HfLa₂O₅ (#36) / derived from the RPA on the volume (on r2SCAN's orbitals) / density calculated in the random-phase approximation: 7.87 g cm⁻³
MgCN₂ (magnesium carbodiimide) (#166) / derived from the RPA on the volume (on r2SCAN's orbitals) / density calculated in the random-phase approximation: 2.46 g cm⁻³